DFT results

GeIr2Ni2Si (space group #99) / DFT-PBEsol / C33 391.3 GPa / C44 46.08 GPa / polycrystalline Poisson's ratio ν (Hill average) 0.389 / polycrystalline longitudinal sound velocity 4.979 km s⁻¹ / polycrystalline transverse sound velocity 2.126 km s⁻¹ / Debye temperature from elastic constants 307.4 K
Ba2O6SbTl (space group #225), -1.5% biaxial strain in the (001) plane / DFT-HSE06 / crystal density 7.947 g/cc / average nearest-neighbor distance 2.184 angstrom / distance from thallium to the closest atom in its first coordination shell 2.170 angstrom / distance from thallium to the furthest atom in its first coordination sphere 2.268 angstrom / lattice strain perpendicular to the (001) planes 1.261 %
iron boride Fe2B (space group #140), +2.4% biaxial strain in the (001) plane / DFT-PBEsol (remark: doubtful) / strain energy 16.45 meV/atom
lead tantalum oxide PbTa2O6 (space group #123) / DFT-r2SCAN / cell volume per atom 13.9 Å³/atom
magnesium cadmium zinc oxide MgCd2Zn2O5 (space group #1), -3% biaxial strain in the (001) plane / DFT-r2SCAN (remark: doubtful) / directionally averaged hole effective mass (harmonic mean) 0.591 m₀
uranium palladium germanide UPd2Ge2 (space group #139) / MACE-MPA-0 (machine-learned potential) / cell volume per atom 18.4 Å³/atom
Sn7S2Se2Te3 (space group C2/m) / TASK / calculated VBM–CBM gap 0.18 eV
Mn2Ag intermetallic (space group #139) / DFT-r2SCAN (remark: not the ground state) / crystal density 7.603 g/cc / average nearest-neighbor distance 2.762 angstrom / lattice parameter along the a axis 2.854 angstrom / unit cell dimension c 11.68 angstrom / average of the 12 shortest interatomic distances from the Mn site 2.807 angstrom
Au12Zn3Cu intermetallic (space group #229), -2.4% biaxial strain in the (001) plane / DFT-r2SCAN (remark: doubtful) / strain energy 5.091 meV/atom
CoNiC2 (space group Pm) / PBEsol+DMFT / maximum long-time d-shell magnetic moment in the paramagnetic phase 0.369 μ_B / maximum instantaneous local moment of a d shell 1.471 μ_B / m*/m_band 1.630
BaAg2PbSi (space group I4mm) / DFT-PBEsol / ΔHf -0.26 eV/atom
uranium palladium antimonide UPdSb2 (space group #129) / PET-OMat-S (machine-learned potential) (remark: not the ground state) / lowest zone-center optical phonon frequency (negative if imaginary) 47.66 cm⁻¹
AsBiLa2O4Te2 (space group #38) / SevenNet-l3i5 (machine-learned potential) / ΔHf -1.85 eV/atom
potassium sodium tantalum oxide K2NaTa3O9 (space group #164) / DFT-PBEsol / C33 327.4 GPa / C44 156.9 GPa / polycrystalline Poisson's ratio ν (Hill average) 0.248 / polycrystalline longitudinal sound velocity 7.306 km s⁻¹ / polycrystalline transverse sound velocity 4.229 km s⁻¹ / Debye temperature from elastic constants 601.0 K
BrI5Ti2 (space group #38) / DFT-r2SCAN / calculated lowest direct bandgap 0.466 eV
cadmium aluminum oxide CdAl2O4 (space group #160) / DFT-r2SCAN / cell volume per atom 10.5 Å³/atom
iridium mercury silicide Ir4Hg3Si (space group #139) / DFT-PBEsol / lowest zone-center optical phonon frequency (negative if imaginary) 33.00 cm⁻¹
C3N6Y2 (space group #12), +1% uniaxial strain along [010] / DFT-PBEsol / cell volume per atom 12.5 Å³/atom
ZrRuCoAl intermetallic (space group #216), on the lattice of ZrRuCoGa / r2SCAN-L / magnetic moment 0.00 μB/atom
F4Xe (space group #87) / PET-MAD-S 1.6+D3(BJ) (machine-learned potential) / C44 2.66 GPa / polycrystalline Poisson's ratio ν (Hill average) 0.343
palladium lead arsenide Pd5PbAs (space group #123) / DFT-PBEsol / cell volume per atom 16.4 Å³/atom
C4H7I2NS2 (space group #9), at 2.5 GPa / rVV10 (remark: doubtful) / directionally averaged hole effective mass (harmonic mean) 2.459 m₀
RuTiTaO6 (space group P42nm), -0.5% biaxial strain in the (001) plane / DFT-HSE06 / maximum local spin moment 0.854 μ_B
calcium yttrium cobalt silicide CaYCo2Si (space group #44), on the lattice of CaYCo2Ga / DFT-PBEsol / Debye temperature from elastic constants 331.8 K
Nb2ZrSe6 (space group C2/m) / HSE06+D3(BJ) / ΔHf -1.08 eV/atom
molybdenum rhenium sulfide MoReS4, nanosheet, +3% biaxial strain in its plane / DFT (LDA) / vacuum work function 4.61 eV
chalcopyrite CdGeAs2 (space group I-42d) / DFT-r2SCAN / lattice parameter along the a axis 5.984 angstrom / unit cell dimension c 11.31 angstrom / crystal density 5.494 g/cc / average nearest-neighbor distance 2.498 angstrom / distance from cadmium to the closest atom in its first coordination shell 2.649 angstrom / distance from cadmium to the furthest atom in its first coordination sphere 2.649 angstrom [observed: a = 5.942 Å (chalcopyrite, X-ray diffraction), density = 5.6 g/cm³ (crystalline state)]
TiS3 (space group P21/m), +3% shear strain between [010] and [001] / SCAN+rVV10 / strain energy -0.034 meV/atom / τ 0.846 GPa
wurtzite HgS (space group #186) / PET-OMat-S (machine-learned potential) / Voigt–Reuss–Hill shear modulus 16.01 GPa / aggregate Young's modulus Y (VRH) 43.40 GPa / C11 72.08 GPa / C12 42.43 GPa / C13 34.64 GPa / C33 84.26 GPa
Hf3Ru4Ge4 (space group Immm) / vdW-DF3-opt1 / cell volume per atom 16.1 Å³/atom
S7SeSn3Ti (space group #160), +2% uniaxial strain along [0001] / WC / calculated lowest direct bandgap 0.437 eV
BiGe2SbTe5 (space group #1) / DFT-HSE06 / calculated VBM–CBM gap 0.27 eV